When TaNb3Se2 [C2/m] is calculated with r²SCAN, the elongation of the Wulff polyhedron is 1.65, the flatness of the equilibrium crystal shape is 1.38, the proportion of the equilibrium particle surface occupied by the dominant facet type is 42 %, the area-averaged γ of the equilibrium crystal shape (ECS) is 1.04 J/m², the formation energy of a 5 nm nanoparticle is -0.430 eV atom⁻¹ and the sphericity of the equilibrium crystal shape is 0.83. Experiment gives Ga2Se3 (Cc) a band gap of 1.96 eV (β, 300 K, indirect, electroabsorption). When beta-Ga2Se3 [Cc] is calculated with DD-RSH-CAM with spin-orbit coupling, the calculated bandgap energy is 2.5 eV.